Calculated properties

Crystal; Symmetry; Theory; C_abs/V of a small sphere in water (400–700 nm) [μm²/μm³]; C_abs/V of a small sphere in water (700–1350 nm) [μm²/μm³]
Sc4TiAu5; No. 123; DFT (r2SCAN); 27; 8.2